Simulation summary

zinc hexafluorozirconate [R-3], uniaxial strain ∥ [0001]: -0.8% by HSE -> calculated E_g (direct) 8.769 eV